With rev-vdW-DF2, we obtain for CO/NbSi2(10-12) (Si-terminated, Si precoverage 13.7 nm⁻²) (lateral cell area: 1.53 nm²) (remark: this method missed its lab check on clean surfaces; the surface itself rearranges; the layer has a lower arrangement that the search missed) an adsorption energy ΔE_ads (exothermic negative) of -1.16 eV and a coverage-induced change in adsorption energy from the clean surface (positive if weaker) of 0.26 eV. With rev-vdW-DF2, we obtain for the Al/Ru-terminated RuAl(110) surface with adsorbed Al(N(CH3)2)2Cl (remark: this method missed its lab check) an adsorption energy ΔE_ads (exothermic negative) of -2.97 eV and a formation energy w.r.t. Al(s) + CH4(g) + NH3(g) + HCl(g) + H2(g) of -0.79 eV. Calculations on Si2Cl6 on GaN(0001), top Ga atoms three-quarters OH-terminated and one-quarter H2O-terminated (associative (non-dissociative) adsorption at 0.95 nm⁻²) with RPBE-D3//r2SCAN+rVV10 (remark: not checked against measurements; partly dissociated, with a bond stretched by over 18%; the slab has an unscreened polarization field; the surface is metastable, as it has a lower form; at best metastable, as a reacted form is lower in r2SCAN+rVV10; a bond of the surface opens) yield an adsorbate binding energy E_b (more negative = stronger binding) of -0.35 eV. Calculations on Rh(CH2CHCH2)(CO)2 adsorbed on Rh(111) precovered with 9.9 H per nm² (1.01 nm² cell) with rev-vdW-DF2 (remark: this method missed its lab check on clean surfaces) yield an adsorption energy ΔE_ads (exothermic negative) of -3.04 eV and a coverage-induced change in adsorption energy from the clean surface (positive if weaker) of 0.23 eV. With r2SCAN+rVV10//rev-vdW-DF2, we obtain for 1,3-cyclohexadiene adsorbed on Mo(110) precovered with 1.8 CH2CHCHCH2 per nm² (1.12 nm² cell, chd: 1,3-cyclohexadiene) (remark: the same calculation in rev-vdW-DF2 missed its lab check on clean surfaces; the layer has a lower arrangement that the search missed) an adsorption energy ΔE_ads (exothermic negative) of -2.70 eV and a coverage-induced change in adsorption energy from the clean surface (positive if weaker) of 0.34 eV. With r2SCAN+rVV10//rev-vdW-DF2, we obtain for Ti(CH3)Cl3/Al3Ti(110) (Al-terminated, Al precoverage 17.1 nm⁻²) (lateral cell area: 1.4 nm²) (remark: the same calculation in rev-vdW-DF2 missed its lab check on clean surfaces) an adsorption energy ΔE_ads (exothermic negative) of -0.43 eV. With rev-vdW-DF2, we obtain for the Zn(C2H5)2 adsorbate on W(110) (remark: this method missed its lab check; some starts fell apart, so it may be short-lived) an adsorption energy ΔE_ads (exothermic negative) of -1.81 eV and a formation energy with Zn(s), CH4(g) and H2(g) as reference states of 1.93 eV. Calculations on Ir(Me-amd)(CO)2 adsorbed on Ir(111) precovered with 5.6 NH per nm² (1.61 nm² cell, Me-amd: N,N'-dimethylacetamidinate) with RPBE//rev-vdW-DF2 (remark: the same calculation in rev-vdW-DF2 missed its lab check on clean surfaces; the layer has a lower arrangement that the search missed; the search may have missed a lower arrangement of the layer) yield an adsorption energy ΔE_ads (exothermic negative) of 0.50 eV. Calculations on PH3/Si(111):F, with each top-layer Si bonded to a single F (associative (non-dissociative) adsorption at 0.87 nm⁻²) with ωB97M-V//r2SCAN+rVV10 (remark: not checked against measurements; an idealized termination) yield an adsorbate binding energy E_b (more negative = stronger binding) of -0.24 eV. Calculations on SiH2I2 adsorbate on the Si-terminated (011) surface of IrSi (axis setting b < a < c) precovered with 8.9 Cl atoms per nm² (lateral cell area: 1.57 nm²) with RPBE//rev-vdW-DF2 (remark: the same calculation in rev-vdW-DF2 missed its lab check on clean surfaces; it may split as it lands) yield an adsorption energy ΔE_ads (exothermic negative) of 0.23 eV. With rev-vdW-DF2, we obtain for HI adsorbed on Al/Cu-terminated η2-CuAl(001) (axes b < c < a) (remark: this method missed its lab check; some starts fell apart, so it may be short-lived) an adsorption energy ΔE_ads (exothermic negative) of -0.38 eV. Calculations on CHF3 on wurtzite ZnO(0001) hydroxylated with 5.6 bridging OH per square nanometre (associative (non-dissociative) adsorption at 0.92 nm⁻²) with rev-vdW-DF2//r2SCAN+rVV10 (remark: not checked against measurements; the slab has an unscreened polarization field; a bond of the surface opens) yield an adsorbate binding energy E_b (more negative = stronger binding) of -0.30 eV.